## Cs3PS3 (R3m, no. 160), uniaxial ε_[1-100] = +1.5%, ε⊥ = 0
r²SCAN results
static relative permittivity: 9.1

## YScO4 (Cm)
M06-SX results
calculated Eg (direct): 6.092 eV

## Ge3Si6Sn (R3m, no. 160)
r2SCAN0 results
calculated bandgap energy: 1.37 eV

## Pb2SSnTe2 (P3m1, no. 156), (0001) biaxial strain, ε∥ = +1.6%, ε⊥ = 0
r²SCAN results
remark: without LO-TO splitting
top zone-centre optical mode: 173 cm-1

## Al4AsP3 (R-3m, no. 166)
r2SCAN+rVV10 results
density of states within about 0.2 eV of the Fermi energy: 0.246 states/eV per atom

## Hf3O8Sn (I-42m, no. 121), biaxial ε∥ = +2.4%, (001) plane
optB88-vdW results
calculated bandgap energy: 3.46 eV

## ScAuSe2 (R3m)
r²SCAN results
remark: without LO-TO splitting
top zone-centre optical mode: 279 cm-1

## Al2Ga2N5Sc (R3m, no. 160), biaxial ε∥ = +1%, (0001) plane
HSE06 results
(0001) out-of-plane strain: -0.450 %

## Cd4S5Sn (I4/mmm, no. 139), external pressure of 2 GPa
r²SCAN results
remark: without LO-TO splitting
top zone-centre optical mode: 278 cm-1

## Al2AsGa2N3 (P3m1, no. 156), biaxial ε∥ = +2%, (0001) plane
r²SCAN results
lattice parameter a: 3.384 Å
c-axis lattice parameter: 10.96 Å
density: 4.743 g/cc
mean nearest-neighbour distance: 1.998 Å
smallest first-neighbour distance of arsenic: 2.296 Å
longest As–X distance (X = first-shell neighbor): 2.477 Å

## B2Ir2LuN (I4/mmm, no. 139)
r2SCAN-L results
V/N: 12.3 Å³ per atom

## La3Tl2Al (C2/m)
GGA-PBEsol results
remark: doubtful: it relaxed to a cell whose proportions differ from the given one's by over 8%
V/N: 29.0 Å³ per atom